Calculated properties

Q: What does r²SCAN+D3(BJ) give for Al(Zn) in Pd8Zn2P (#123) (sublattice concentration 1/8)?
A: The substitution energy E_sub is -1.2 eV.

Task: estimate the BEEF-vdW result for Ga3AlPSb3 (#156) (remark: doubtful: it includes the strain energy of another functional's geometry).
Answer: heat of formation -0.2 eV/atom

Q: What does DFT-r2SCAN give for neutral V(Ag) in LiAgGa2S4 (#82) (cell size N_atoms = 32)?
A: The average outward relaxation of the first-neighbor shell around the defect is -0.142 Å and the maximum change in position of a host atom is 0.147 Å.

Q: What does DD-RSH-CAM give for neutral V(Y) in FrY2F7 (#65) (cell size N_atoms = 30)?
A: The theoretical occupied-unoccupied gap is 6.689 eV, the total spin magnetic moment of the cell is 3 μ_B and the maximum spin magnetic moment on a single atom is 0.973 μ_B.

Q: What does DFT-HSE06 give for GeS2 (Fdd2)?
A: The theoretical largest spacing between adjacent energy levels near the Fermi level is 3.640 eV and the theoretical occupied-unoccupied gap is 3.640 eV.
In experiments on GeS2 (phase not stated), the band gap is 3.4 eV.

Task: estimate the DFT-PBEsol result for ordered TaW0.5Mo0.5 (#225).
Answer: DOS within ~0.4 eV of EF 0.715 states/eV per atom

Task: estimate the r²SCAN+D3(BJ) result for a sheet of MgPSe3.
Answer: theoretical largest spacing between adjacent energy levels near the Fermi level 2.515 eV and theoretical occupied-unoccupied gap 2.515 eV

Q: What does vdW-DF2 give for IrB2 (#59)?
A: The DOS within ~0.4 eV of EF is 0.278 states/eV per atom.

Q: What does DFT-PBEsol give for a neutral Sr interstitial in Sr5AgO6 (C2/m) (36-atom cell) (remark: doubtful: a label or description may not fit the structure that was computed)?
A: The DOS within ~0.4 eV of EF is 0.243 states/eV per atom.

Q: What does TASK give for a two-dimensional (2D) nanosheet of CaCdI4 (#12) (2 ML)?
A: The conduction band minimum below the vacuum level is 3.4 eV.

Task: estimate the PET-OMat-S (machine-learned potential) result for a (010) slab of V5Mn6Ge (#65) (12.0-Å-thick slab).
Answer: surface energy per unit area 3.0 J/m2

Task: estimate the r²SCAN+SOC result for neutral V(Hf) in HfTa2MoC4 (#119) (cell size N_atoms = 32).
Answer: DOS within ~0.4 eV of EF 0.240 states/eV per atom

Task: estimate the vdW-DF2 result for a neutral Cu vacancy (4-fold site) in CaCu2Al2 (I4/mmm) (30-atom cell, from the pure elements) (remark: doubtful: it includes the strain energy of another functional's geometry).
Answer: defect formation energy 0.3 eV

Task: estimate the DFT-r2SCAN result for a (11-20) slab of Ta3C2 (#166) (10.9-Å-thick slab).
Answer: theoretical band gap 0.0 eV

Q: What does r²SCAN+SOC give for a (010) slab of VPd11 (#65) (11.6-Å-thick slab)?
A: The work function φ is 4.9 eV.

Task: estimate the DFT-r2SCAN result for a neutral Am vacancy in AmO2 (Fm-3m) (24-atom cell) (remark: doubtful).
Answer: DOS within ~0.4 eV of EF 0.455 states/eV per atom and spin polarization near EF 100 %